First-principles data

[HSE06+D3(BJ)] Ta2ZnCl6 (C2/m): calculated band gap = 0.00 eV
[HSE06] AgCd2AlO4(100) surface (I-42m), d_slab = 12.6 Å: calculated band gap = 1.43 eV
[HSE12] Co4AgSe8 (F-43m): calculated band gap = 0.00 eV
[HSE12s+SOC] HfPt3Se8 (C2/m), two-dimensional crystal, 1L: calculated band gap = 1.24 eV
[BEEF-vdW] BaN3Cl(010) surface (P21/m), d_slab = 8.9 Å: calculated band gap = 4.08 eV
[PBEsol] Cd3MnS2Se2 (C2/m): calculated band gap = 0.00 eV
[HSE03+SOC] In2SnS(110) surface (I-42d), d_slab = 8.8 Å: calculated band gap = 1.04 eV
[HSEsol] Li2InGaS4 (I-4): calculated band gap = 3.71 eV
[HSE12s] MnPt3Cu(001) surface (Cmcm), d_slab = 3.9 Å (remark: not the ground state): calculated band gap = 0.00 eV
[HSE06] BaCaZnBi2 (Cmc21), (100) surface, 9.5 Å film: calculated band gap = 0.74 eV
[HISS] CsCaBr3(100) surface (Cmcm), d_slab = 8.6 Å: calculated band gap = 4.94 eV
[HSE06] Nb2Co, (101) film, about 10 Å thick, with Mn for the outermost Co: calculated band gap = 0.00 eV
[HSEsol] SrCaCr2O8(100) surface (I-4m2), d_slab = 11.1 Å: calculated band gap = 3.91 eV
[LDA] SnGeBi2Se5(010) surface (Cm), d_slab = 5.8 Å: calculated band gap = 1.17 eV
[HSE06] Sr3Mg2Zn7(100) surface (C2/m), d_slab = 9.3 Å: calculated band gap = 0.00 eV
[HSE06] ScTi2PtN(100) surface (I4/mcm), d_slab = 5.7 Å: calculated band gap = 0.00 eV
[vdW-DF3-opt2] Bi2GeO5 (Cmc21): calculated band gap = 2.42 eV [experiment: Bi2GeO5 (orthorhombic, Cmc21): optical gap = 3.35 eV (powder, nanostructure, from absorption edge near 370 nm, nanosheet microflowers, UV-vis diffuse reflectance)]
[PBEsol] TiMo(010) surface (Pmmn), d_slab = 11.0 Å: calculated band gap = 0.00 eV
[LDA] CaBi2O4(001) surface (C2/m), d_slab = 6.1 Å: calculated band gap = 2.17 eV
[HSE06] ScBiGa4Al2N8 (Pm): calculated band gap = 1.15 eV
[HSE06] Hf2Ni3CuAl2 (P3m1), (11-20) surface, 10.2 Å film: calculated band gap = 0.00 eV
[r2SCAN] TaNi4Ga(010) surface (C2/m), d_slab = 11.7 Å: calculated band gap = 0.00 eV
[WC] VRh8(100) surface (I4/mmm), d_slab = 8.0 Å: calculated band gap = 0.00 eV
[r2SCAN] Nb5Ge (Cmmm), (010) surface, 20.3 Å film: calculated band gap = 0.00 eV
[HSE06] HfNi6Ge6 (P6/mmm), (10-11) surface, 7.6 Å film: calculated band gap = 0.00 eV
[HSE06] Nb5Mo4 (P-3m1), (10-10) surface, 7.8 Å film: calculated band gap = 0.00 eV
[HSE06] Ra2ZrO4(001) surface (I4/mmm), d_slab = 13.8 Å: calculated band gap = 3.54 eV
[HSE06] Pd6Au5Al(001) surface (Immm), d_slab = 6.2 Å: calculated band gap = 0.00 eV
[r²SCAN+rVV10] Ag5Al4(110) surface (I4/mmm), d_slab = 12.3 Å: calculated band gap = 0.00 eV
[B3PW91] ZnGaAlO4 (Imma): calculated band gap = 5.29 eV
[HSEsol+SOC] Ni2AlSi2Ge (P21): calculated band gap = 0.00 eV
[HSE06] OsTlOCl4 (C2/m): calculated band gap = 0.00 eV